Calculated properties

wurtzite Al0.67Sc0.33N(0001) capacitor with short-circuited Mo(110) electrodes, 8 cation planes thick, ordered alloy with zigzag chains of the rarer cation, bcc Mo strained to fit the film, abrupt single-domain model, with Sc in place of all the outermost cations at its top interface, polarized toward the top interface
functional: RPBE on r2SCAN+rVV10 geometries
remark: not checked against measurements
shift of the top interface's electron barrier from the stoichiometric interface's: 0.78 eV

a shorted capacitor of polar (Pca21) Hf0.5Zr0.5O2 (001) between RuAl(110) electrodes, 8 cation planes thick, ordered alloy, CsCl-type RuAl strained to fit the film, abrupt single-domain model, polarization counted from cubic fluorite, with 1/2 O removed for each outermost cation at its top interface, polarized toward the top interface
functional: RPBE on r2SCAN+rVV10 geometries
remark: not checked against measurements
shift of the top interface's electron barrier from the stoichiometric interface's: -0.05 eV

orthorhombic (Pca2_1) Hf0.5Zr0.5O2(001) ferroelectric capacitor with Ti-terminated TiN(111) electrodes at zero bias, 8 cation planes thick, ordered alloy, rock-salt TiN strained to fit the film, abrupt single-domain model, polarization counted from cubic fluorite, with 1/2 O removed and 1/2 N added for each outermost cation at its top interface, polarized away from the top interface
functional: RPBE on r2SCAN+rVV10 geometries
remark: not checked against measurements; the film became distorted at an interface; the reference film became distorted at an interface
shift of the top interface's electron barrier from the stoichiometric interface's: 0.18 eV

Pt(111)/Pca2_1-Hf0.5Zr0.5O2(111)/Pt(111) junction in short circuit, 6 cation planes thick, ordered alloy, fcc Pt strained to fit the film, abrupt single-domain model, polarization counted from cubic fluorite, with Al in place of all the outermost cations and 1/2 O removed for each outermost cation at its top interface, polarized away from the top interface
functional: LDA on r2SCAN+rVV10 geometries
remark: not checked against measurements; an electrode reconstructed; an electrode reconstructed in the reference capacitor
shift of the top interface's electron barrier from the stoichiometric interface's: 0.00 eV

a shorted capacitor of polar (Pca21) HfO2 (111) between Ru(0001) electrodes, 6 cation planes thick, hcp Ru strained to fit the film, abrupt single-domain model, polarization counted from cubic fluorite, with 1/2 O added and 1/2 H added for each outermost cation at its top interface, polarized toward the top interface
functional: PBEsol on r2SCAN+rVV10 geometries
remark: not checked against measurements
shift of the top interface's electron barrier from the stoichiometric interface's: 0.05 eV